Computed values

DFT-PBEsol predicts that orthorhombic TaGaO4 in #71 has a mean electron mass of 1.11 electron masses.

DFT-r2SCAN gives monoclinic SnCdCs2TeSe3 in #8 (at the lattice parameters of Cs2ZnSnTeSe3) a mean electron mass of 0.55 electron masses.

DFT-PBEsol predicts that orthorhombic TaLu2YO7 in #63 (+1.5% isotropic strain within the (001) plane) has a mean electron mass of 1.06 electron masses.

DFT-PBEsol gives CdSr2MoO5 in Immm a mean electron mass of 1.13 electron masses.

TASK gives C4H10Se in P1 (+1.5% biaxial strain in the (010) plane) (remark: doubtful) a mean electron mass of 1.54 electron masses.

SG4 predicts that rhombohedral ZnPbTe2 in #160 (+2% isotropic strain within the (0001) plane) has a mean electron mass of 0.22 electron masses.

DFT-r2SCAN gives orthorhombic Pb2Sn2GeSTe4 in #44 (+1% (001) biaxial strain, out-of-plane dimension fixed) (remark: doubtful) a mean electron mass of 0.38 electron masses.

rSCAN predicts that cubic ZrHfPb2O6 in #225 has a mean electron mass of 0.29 electron masses.

DFT-PBEsol predicts that tetragonal ZrMgO3 in #99 has a mean electron mass of 0.43 electron masses.

DFT-PBEsol gives rhombohedral WSc6O12 in #148 (+2% strain applied along the [1-100] axis) (remark: doubtful) a mean electron mass of 4.04 electron masses.

rVV10 gives monoclinic CrBiBr6 in #5 a mean electron mass of 1.56 electron masses.

DFT-r2SCAN predicts that tetragonal Al2ScLaO6 in #123 has a mean electron mass of 0.80 electron masses.

TM gives rhombohedral Ti3Al4O12 in #148 a mean electron mass of 2.14 electron masses.

WC predicts that monoclinic Hg3MgSe4 in #12 (remark: doubtful: the gap is so narrow that the bands may be inverted) has a mean electron mass of 0.40 electron masses.

DFT-r2SCAN gives Ag2AlInSTe3 in P1 a mean electron mass of 0.13 electron masses.

r2SCAN+D3(BJ) predicts that trigonal Ga5In3Se5S3 in #156 (+1.5% (0001) biaxial strain, out-of-plane dimension fixed) has a mean electron mass of 0.16 electron masses.